ZrPt3B (space group Pm-3m) was studied in HSE06, where its mean density of states in a window of roughly ±0.2 eV centred on EF equals 0.610 states/eV per atom. Within r2SCAN, Zr3TiP2Se4 (space group Pm) (remark: doubtful: it includes the strain energy of another functional's geometry) is found to have a ΔHf of -1.48 eV/atom.